Computed values

[B3LYP] ZnIn2Te4 (I-4), on the r2SCAN+rVV10 structure: calculated band gap = 1.99 eV [experiment: band gap = 1.4 eV (indirect, photoconductivity)]